Computed values

Compound; Case; Theory; Remark; Result
SnSSe (S-Sn-Se from the bottom) on HfSe₂ at an upper-layer sliding of 5/6 of the long cell diagonal from AbC CaB stacking; heterostructure strained to a common lattice, labels start at the bottom plane, capital letters mark anions, AbC AbC stacking sits at 1/3; r2SCAN+rVV10; not checked against measurements; "total energy referenced to the AbC AbC stacking order 56.75 meV per unit cell; interlayer distance between facing atomic planes 3.484 Å; change in electrostatic potential from the bottom vacuum to the top vacuum 325.2 mV"
HfSSe (Se-Hf-S from the bottom) on ZrS₂ at an upper-layer sliding of 7/12 of the long cell diagonal from AbC CaB stacking; heterostructure strained to a common lattice, labels start at the bottom plane, capital letters mark anions, AbC AbC stacking sits at 1/3; r2SCAN+rVV10; not checked against measurements; "total energy referenced to the AbC AbC stacking order 25.64 meV per unit cell; interlayer distance between facing atomic planes 3.227 Å; change in electrostatic potential from the bottom vacuum to the top vacuum 83.6 mV"
bilayer of SnSSe (S-Sn-Se from the bottom) with its upper layer shifted 1/6 of the cell's long diagonal from AbC CaB stacking; upper-case anion and lower-case cation sites, lettered from below, AbC AbC located at 1/3; r2SCAN+rVV10; not checked against measurements; "total energy referenced to the AbC AbC stacking order 51.75 meV per unit cell; interlayer distance between facing atomic planes 3.518 Å; change in electrostatic potential from the bottom vacuum to the top vacuum 585.9 mV"
a bilayer of BiTeCl (Te-Bi-Cl from the bottom) in AbC CaB stacking; sites lettered from the bottom, anions in capitals; rev-vdW-DF2; "not checked against measurements; sensitive to the choice of valence shells"; "total energy referenced to the AbC AbC stacking order 90.04 meV per unit cell; interlayer distance between facing atomic planes 3.798 Å"
AbC BcA-stacked PtSSe/PtSe₂ heterobilayer with PtSSe on top, ordered S-Pt-Se from the bottom; site order bottom to top, uppercase = anion, coherently strained layers; HSE06-D3(BJ) on r2SCAN+rVV10 geometries; "not checked against measurements; sensitive to the layer spacing, which this method didn't relax"; total energy referenced to the AbC AbC stacking order 89.03 meV per unit cell
AbC CaB-stacked SnSSe on ZrSe₂, with SnSSe ordered S-Sn-Se from the bottom; site order bottom to top, uppercase = anion, coherently strained layers; rev-vdW-DF2; "not checked against measurements; rough, as the gap is nearly or fully closed; sensitive to the choice of valence shells"; "total energy referenced to the AbC AbC stacking order 98.08 meV per unit cell; interlayer distance between facing atomic planes 3.611 Å"
PtSSe(Se-Pt-S)/SnS₂, halfway between AbC AbC and AbC BcA, PtSSe on top and its atoms listed from the bottom; site order bottom to top, uppercase = anion, coherently strained layers; optB86b-vdW; "not checked against measurements; sensitive to the choice of valence shells"; "total energy referenced to the AbC AbC stacking order 18.53 meV per unit cell; interlayer distance between facing atomic planes 3.086 Å"
HfSe₂/MgBr₂ heterostructure (HfSe₂ bottom, MgBr₂ top), layers parallel, AbC CaB stacking; site order bottom to top, uppercase = anion, coherently strained layers; r2SCAN+rVV10; not checked against measurements; "total energy referenced to the AbC AbC stacking order 61.52 meV per unit cell; interlayer distance between facing atomic planes 3.831 Å; change in electrostatic potential from the bottom vacuum to the top vacuum 84.2 mV"